r²SCAN run on interstitial H in non-crystalline In-W oxide of metal ratio In:W = 5:1, charge -1, with H bonded to In at 1.74 Å, and 2.52 Å from the nearest O (remark: a learned potential made the glass; this method's wavenumbers just missed their lab check) finished: highest harmonic wavenumber of H = 1647 cm-1, Bader charge of H = -0.35 e